Simulation summary

AlGa₂BP₄ (Pm); r2SCAN; energy of mixing ΔE_mix (reference states: GaBP₂ and GaAlP₂, both in space group Pmc21): 68.25 meV per atom